First-principles data

Crystal & Space group & Case & Method & r2SCAN E_ads(H2S, molecular) [eV] \\
\hline
yttrium nickel boride YNi5B2 & No. 71 & (103)-oriented surface & r²SCAN & -1.00 \\